formula; symmetry; case; method; remark; result
Ni(111) clean surface; -; reaction MoCl5 → MoCl4* + Cl* (dissociative adsorption), 0.83 nm² cell; r2SCAN+rVV10; this method missed its lab check on barriers; "activation barrier (from the adsorbed state) 0.08 eV; transition-state energy (relative to the separated reactants) -4.74 eV; reverse barrier 0.19 eV"
SiHCl3* dissociating to SiCl3* + H* on Ni/Si-terminated NiSi(111) at 0.6 iPr-dad/nm²; -; 1.54 nm² cell, iPr-dad: 1,4-diisopropyl-1,4-diazabutadiene; r2SCAN+rVV10//rev-vdW-DF2; "the same calculation in rev-vdW-DF2 missed its lab check on clean surfaces' barriers; the clean surface's cell may differ in width"; energy of the transition state less that on the clean surface, both relative to the gas -0.11 eV
reaction Hf(N(CH3)2)3(Cp)* → Hf(cyclo[CCHCHCHCH])(N(CH3)2)3* + H* on Hf/N-terminated HfN(100); -; -; RPBE//rev-vdW-DF2; -; energy of the transition state relative to the gas-phase reactant 1.46 eV
a single Nb adatom on bare RuAl(110); -; -; rev-vdW-DF2; -; "distance to the nearest Ru atom (at the easiest hop's saddle) 2.22 Å; height above the clean surface's outermost atom (at the easiest hop's saddle) 1.77 Å; Bader charge (at the easiest hop's saddle) 0.31 e; magnitude of its Hirshfeld spin moment (at the easiest hop's saddle) 0.00 μB"
amorphous Ga-Zn-O with Ga:Zn = 1:5; -; "Zn atom (bonded to 3 O; to 4 O without the defect; 1.80 Å from the defect) at an O vacancy (charge +2; the missing O was bonded to 1 Ga and 2 Zn; nearest metals Zn at 1.8 Å, Zn at 1.8 Å, Ga at 2.9 Å, Zn at 3.1 Å and Zn at 3.5 Å)"; r²SCAN; "not checked against measurements; a learned potential made the glass; without the cell's charged background, about 0.2 eV higher per unit of positive charge; with the core hole its sign may differ"; "initial-state Zn 1s binding-energy shift (relative to its element's mean in the defect-free film) 0.86 eV; initial-state Zn 1s binding-energy shift (relative to the same atom without the defect) 0.40 eV"
Ge-I; -; F_i–Vac_Ge complex, at the measured lattice, charge -1, spin 1, about Cs symmetry, nucleus: Ge with 4 Ge at 2.45 to 2.50 Å, 2.5 Å from the atom with the most spin, mean of 2 alike; HSE06; "the ground state is unsure; probably depends on the cell's size; the isotropic part lacks core polarization"; "isotropic ⁷³Ge hyperfine coupling a -9.05 MHz; axial ⁷³Ge hyperfine coupling b (A∥ = a + 2b) -0.89 MHz"
amorphous In-Ga-Zn oxide (In:Ga:Zn = 2:1:3); -; O atom (bonded to 1 In and 4 Zn at 1.96 to 2.31 Å), defect-free, quenched sample 6; LAK on r2SCAN geometries; "such values missed their lab check; a learned potential made the glass; the sign means little, as η is near 1"; quadrupole coupling C_Q of ¹⁷O -1.39 MHz
clean Rh(111) surface; -; Br atom (bonded to Si) of intact adsorbed SiBr4, coverage 1.01 per nm²; PBEsol ΔSCF on r2SCAN+rVV10 geometries; "not checked against measurements; at best metastable, as a reacted form is lower; a charge-transfer final state, so the main line may lie higher"; core-level Br 3d5/2 binding-energy shift (relative to Br bonded to Si in gaseous SiBr4, after adding the adsorbate-free surface's work function) -1.11 eV
hydroxyl-covered wurtzite-type ZnO(0001) bearing 5.6 bridge-bonded OH groups per square nanometer; -; N atom (bonded to 2 C and Si, and to Zn of the surface) of intact adsorbed SiMe3(NMe2), coverage 0.92 per nm²; r2SCAN ΔSCF on r2SCAN+rVV10 geometries; "its lab check passed, but had no case like this; the slab has an unscreened polarization field; the slab's own field lowers the top's lines by roughly 0.2 eV against the substrate's; a bond of the surface opens"; core-level N 1s binding energy (from the vacuum level of the adsorbate-free surface, calibrated to one measured line) 403.02 eV
Zn0.67Mg0.33O, layered hexagonal, buckling suppressed by constraint, Ca dopant on 16.7% of cation sites; -; stress-free, one quasi-random Zn24Mg16Ca8O48 cell; r²SCAN; the same calculation in HSE06 missed its lab check; calculated band gap (counting any defect levels) 2.2 eV
solid Pb(C13H22NS2)2 (C13H22NS2 has SMILES S=C([S-])N(C1CCCCC1)C1CCCCC1); -; molecular crystal, space group P21/c, 4 formula units per primitive cell; rev-vdW-DF2; -; "mean Pb-S bond length 2.799 Å; shortest intermolecular S-H contact 2.65 Å; shortest intermolecular H-H contact 2.02 Å; shortest intermolecular C-H contact 2.70 Å; shortest intermolecular Pb-S contact 3.71 Å"
H interstitial near the Si(001) interface with Al2O3; -; 0.1 Å into the Si from interface 1, the upper (001) face of Si against Al2O3, bonded to 1 O at charge +1, bonded to 1 Si at charge -1; HSE06; one site in one model; "net spin moment (charge state +1) 0.00 μB; length of the H atom's shortest bond, to O (charge state +1) 0.979 Å; intrinsic atomic orbital (IAO) charge of the H atom (charge state +1) 0.42 e"
CTi; Fm-3m; cleavage on the (210) plane, cut between atomic planes 0.97 Å apart, with Ti and C outermost on both sides; r2SCAN+rVV10 on r2SCAN geometries; not checked against measurements; "rigid work of separation (both faces together, unrelaxed) 7.35 J/m²; peak traction (in rigid separation, estimated at r2SCAN's peak opening) 45.8 GPa"
HF2⁻ attack on a Ge(OH)3-OGe(OH)3 cluster representing GeO2 with Ge–O bond rupture in aqueous medium; -; 6 further explicit waters, etchant at 1 mol/L, associative path; ωB97M-V/SMD//B3LYP-D4; "this method missed its lab check; in ωB97M-V/SMD it lies below a neighboring minimum, so is no barrier from that side; the vibrations don't confirm a saddle"; Gibbs energy of the third transition state relative to the separated reactants (Ge-O breaks, 25 °C) 11.4 kJ/mol
reconstructed a-Al2O3 surface with OH, further modified with 3.6 HCl per nm²; -; recoil ejection of AlCl(OH2) from the surface, kick along the outward normal to the group AlCl(OH2) as a whole, which has 3 Al-O bonds to the surface and whose Al lies 1.47 Å below the highest atom, 1.11 nm² cell at 0 K; r2SCAN+rVV10 on r2SCAN geometries; "not checked against measurements; a learned potential made the glass"; frozen-atom removal energy (to take neutral AlCl(OH2) far away with every atom frozen) 12.46 eV
hydrogenated amorphous silicon carbide (SiC:H) with 42% H (modelled as Si40C44H60); -; reaction Si-C + HCl → Si-Cl + H-C of one molecule with one Si-C bond, mean over 3 typical bonds; rev-vdW-DF2 on r2SCAN+rVV10 geometries; "barely checked against measurements; the glass is a bond-switching model; probably about 0.2 eV too low, to judge by coupled cluster on molecules; many such bonds gave no path; at some sites a higher saddle may lie on the way"; "transition-state energy (relative to the free gas and the empty glass) 2.51 eV; activation barrier (from the molecule's lowest state beside the bond) 1.57 eV"
the reaction Si2H6* → SiH3SiH2* + H* on Si-terminated Mo3Si(110) precovered with 3.7 PF3 per nm²; -; 1.35 nm² cell; harmonic transition-state theory on RPBE//rev-vdW-DF2; the layer rearranges into a higher form than its reference, and a lower one may exist; "log10 of the backward rate constant in s⁻¹ (300 °C, per site at unit coverages) 11.0; log10 of the reaction probability per collision from the gas (300 °C, if the layer doesn't block it) -7.7"
amorphous phase of In-Ga-Zn-O with 4:1:1 cation stoichiometry; -; "O atom (bonded to 2 In, 1 Ga and 1 Zn; 3.14 Å from the defect) at interstitial H (charge -1; as a hydroxyl; nearest metals Zn at 2.3 Å, In at 2.6 Å, In at 2.6 Å, Zn at 2.9 Å and In at 3.0 Å)"; HSE06 on r2SCAN geometries; "such values missed their lab check; a learned potential made the glass; it may ionize in a larger cell; metals trap two of the electrons, and in HSE06 such forms are almost never as stable as charge +1"; quadrupole coupling C_Q of ¹⁷O -1.64 MHz
ordinary Si-Si bond with an additional fluorine atom close to the interface between SiO2 and Si0.5Ge0.5(001) coherently strained to Si; -; 1.6 Å into the Si0.5Ge0.5 from interface 1; HSE06; "one site in one model; not checked against measurements"; "binding energy (positive if bound) relative to interstitial F 8.4 Å into the Si0.5Ge0.5 (Fermi level at the VBM of Si0.5Ge0.5) 1.14 eV; binding energy (positive if bound) relative to interstitial F 8.4 Å into the Si0.5Ge0.5 (Fermi level at mid-gap of Si0.5Ge0.5) 1.12 eV"
gaseous HfCl3(OtBu); -; name: (tert-butoxo)trichlorohafnium; G0W0@ωB97X-D3(BJ)//ωB97X-D3(BJ); not checked against measurements; "binding energy of occupied level 1 (counted from the highest, with levels of like energy grouped) 11.2 eV; binding energy of occupied level 2 (counted from the highest, with levels of like energy grouped) 11.6 eV; binding energy of occupied level 3 (counted from the highest, with levels of like energy grouped) 12.0 eV; binding energy of occupied level 4 (counted from the highest, with levels of like energy grouped) 12.4 eV; binding energy of occupied level 5 (counted from the highest, with levels of like energy grouped) 12.9 eV; binding energy of occupied level 6 (counted from the highest, with levels of like energy grouped) 13.3 eV"
wurtzite AlN; P63mc; Ga on Al's site next to Zn on Al's site, charge 0, spin 1/2, about Cs symmetry, nucleus: N with 4 Al at 1.89 to 1.90 Å, 2.92 Å from the atom with the most spin, mean of 2 alike; r2SCAN on HSE06 geometries; in a test radical the isotropic part was over 25% off the all-electron value; "isotropic ¹⁴N hyperfine coupling a 3.40 MHz; axial ¹⁴N hyperfine coupling b (A∥ = a + 2b) 2.57 MHz"
amorphous In-Ga-Zn oxide (In:Ga:Zn = 1:3:6); -; "H atom (neighbours Zn at 1.66 Å (which has 3 O), Zn at 1.67 Å (3 O); nearest O at 2.82 and 2.94 Å) at an O vacancy holding two H (charge 0; as two H on metals; the missing O was bonded to 4 Zn; nearest metals Zn at 1.8 Å, Zn at 2.1 Å, Zn at 2.4 Å, Zn at 2.8 Å and Ga at 3.4 Å)"; LAK on r2SCAN geometries; "such values missed their lab check, which had only other elements; a learned potential made the glass"; "quadrupole coupling C_Q of ²H 0.065 MHz; field-gradient asymmetry η 0.44"
wurtzite-phase Al0.67Sc0.33N(0001) layer between two platinum (111) contacts held at the same potential; -; 8 cation planes thick, ordered alloy with zigzag chains of the rarer cation, fcc Pt strained to fit the film, abrupt single-domain model, polarized from bottom to top, with one added N atom in the layer of cation plane 2 from the bottom, one per 55 Å², neutral cell; spin-polarized r2SCAN+rVV10 on geometries relaxed without spin; not checked against measurements; formation energy of the added N (relative to N2 at 0 K, uncorrected) 2.63 eV
monoclinic O2Zr; P2_1/c; Vac_O–Nb_Zr complex, charge +2, spin 1/2, on the O site with 3 Zr at a mean 2.09 Å, about C1 symmetry, nucleus: Zr with 6 O at 2.04 to 2.24 Å, 3.57 Å from the atom with the most spin; r2SCAN on HSE06 geometries; "hardly checked against measurements for such a metal; the isotropic part lacks core polarization; in a test radical the isotropic part was over 25% off the all-electron value"; axial ⁹¹Zr hyperfine coupling b (A∥ = a + 2b) -2.66 MHz